First-principles data

rhombohedral TaAmBa2O6 (R-3) by r²SCAN -> electron density of states mass 3.6 m_e, effective density of conduction states at 300 K 1.7e+20 per cm³, distance to the next conduction band of its spin 1.60 eV, distance to the conduction bottom of the other spin 1.44 eV, hole mass 3.7 m_e, hole density of states mass 6.7 m_e
tetragonal ScAcSrO4 (I4mm) by r²SCAN -> electron mass (in the ab plane) 0.51 m_e, electron mass (along c) 0.78 m_e
triclinic C26H34Cl2N6O4 (P-1) by r2SCAN+rVV10 -> hole mass (along a) 3.5 m_e
rhombohedral Al4PdRuNi2 (R-3m) by r²SCAN -> permittivity at 633 nm (ε1) -6.7, permittivity at 633 nm (ε2) 12
tetragonal Cr2LaC2 (I4/mmm) by r²SCAN -> colour CIELAB (L*) 75, colour CIELAB (a*) 5, colour CIELAB (b*) 12, colour CIELAB (C*) 13
tetragonal In2ZnAg9 (P4/mmm) by r²SCAN -> reflectance (450 nm) 73 %, reflectance (550 nm) 83 %, reflectance (633 nm) 87 %, reflectance (650 nm) 87 %
rhombohedral NpBa4Se6 (R-3c) by r2SCAN+rVV10 -> volume 32.9 Å³/atom
orthorhombic Zn3K2SiAs4 (C222) by r2SCAN shifted to the HSE06 gap -> refractive index at long wavelengths 2.92, electronic permittivity 8.52, refractive index at 589 nm 3.27, birefringence at long wavelengths 0.275, birefringence at 589 nm 0.479, onset of direct absorption at 1 per μm 1.62 eV
Mg6Pd5Sb (Immm) by r²SCAN -> states at the Fermi level per eV per atom of its element (Pd 4d) 0.14, states at the Fermi level per eV per atom of its element (Sb 5s) 0.045, states at the Fermi level per eV per atom of its element (Sb 5p) 0.34
orthorhombic ZnAgRbSe2 (Cmme) by r2SCAN+rVV10 -> formation energy -0.82 eV/atom
monoclinic PaIn3Sr2Se6 (C2/m) by HSE -> computed least direct gap 1.79 eV, computed band gap with spin-orbit coupling 1.62 eV, computed least direct gap with spin-orbit coupling 1.70 eV
monoclinic V4RbS8 (C2/m) by r²SCAN -> magnetisation 0.18 T, spin polarisation at Fermi level 81 %
monoclinic Cr2W3V4 (C2/m) by r²SCAN -> interband ε2 (3 eV) 22, interband ε2 (5 eV) 18
orthorhombic Ta3CSb (Cmcm) by r²SCAN -> mean Bader charge (Ta) 1.10 e, mean Bader charge (C) -2.06 e, mean Bader charge (Sb) -1.23 e
L12 Pd3Ti by r²SCAN -> absorption of a small sphere in water (400 to 700 nm) 8.1 μm²/μm³, absorption of a small sphere in water (700 to 1350 nm) 1.8 μm²/μm³
β-Ni2As2O7 (C2/m) by r2SCAN+U -> bulk modulus 134 GPa
rhombohedral SnMn2CeO6 (R3) by r2SCAN+U -> computed least direct gap 1.22 eV, computed band gap with spin-orbit coupling 1.13 eV
monoclinic Al4InAgTe8 (C2) by r2SCAN+rVV10 -> nearest neighbours (Al–Te) 2.58 Å, nearest neighbours (Ag–Te) 2.77 Å, nearest neighbours (In–Te) 2.82 Å
C13H9F4I2NOS (P21) by r2SCAN+rVV10 -> mean Bader basin volume (F) 15.5 Å³
tetragonal RuV2Nb (P4/mmm) by r²SCAN -> field gradient Vzz (Nb) -3.84 ×10²¹ V/m², field gradient's asymmetry (Nb) 0.00, quadrupole coupling size (Nb) 29.7 MHz, highest NQR line (Nb) 4.95 MHz, field gradient Vzz (V) -0.46 ×10²¹ V/m², field gradient's asymmetry (V) 0.50
tetragonal ZnPd5Ti4 (P4/mmm) by r²SCAN -> absorption of a small sphere in water (400 to 700 nm) 18 μm²/μm³, absorption of a small sphere in water (700 to 1350 nm) 4.9 μm²/μm³
tetragonal Al2Ir2CoFeV2 (P-4m2) by r²SCAN -> log moment slope with log volume 1.44, hydrostatic bulk modulus 213 GPa
hexagonal Co3ErB2 (P6/mmm) by r²SCAN (remark: metallic, and in good metals electrons carry most of the heat) -> bulk over shear modulus 1.52, longitudinal sound speed 6.51 km/s, transverse sound speed 3.86 km/s, mean sound speed 4.27 km/s, Debye temperature 580 K, minimum lattice thermal conductivity 1.6 W/(m K)
tetragonal CoFe2 (I4/mmm) by r²SCAN -> net magnetic moment 2.48 μB/atom
cubic TiP2O7 (Pa-3) by r2SCAN shifted to the HSE06 gap -> refractive index at long wavelengths 1.76, electronic permittivity 3.11, refractive index at 589 nm 1.81, Abbe number 22, onset of direct absorption at 1 per μm 4.71 eV, computed onset above band gap 0.15 eV
monoclinic IrNiS4 (P2_1/c) by r²SCAN -> log moment slope with log volume 1.47, hydrostatic bulk modulus 120 GPa
tetragonal Al4ZnNi15 (P4/mmm) by r²SCAN -> net magnetic moment 0.25 μB/atom
orthorhombic Ca3N2 (Pbcn) by r²SCAN -> electron mass (along c) 0.30 m_e, electron mass (along a) 0.31 m_e, electron mass (along b) 0.33 m_e
tetragonal Ir9CrW2 (P4/mmm) by r²SCAN -> resistivity times mean free path along worst axis 20.8 ×10⁻¹⁶ Ω m², spin polarisation of current -5 %
KLuCoO3 (Cmcm) by r2SCAN+U -> electron density of states mass 6.1 m_e, effective density of conduction states at 300 K 3.8e+20 per cm³, distance to the next conduction band of its spin 0.15 eV, hole mass 2.4 m_e, hole density of states mass 4.0 m_e, effective density of valence states at 300 K 2e+20 per cm³
LiMo2O3(PO4)2 (P21/m) by r2SCAN+U -> electrons per atom (filled shells, Mo 4d) 3.4, band centre from the valence band top (filled shells, Mo 4d) -5.09 eV, electrons per atom (filled shells, P 3p) 1.0, band centre from the valence band top (filled shells, P 3p) -6.23 eV, electrons per atom (filled shells, O 2p) 4.9, band centre from the valence band top (filled shells, O 2p) -3.93 eV
tetragonal Zn2Ca4N (I4_1/amd) by r²SCAN -> volume 23.6 Å³/atom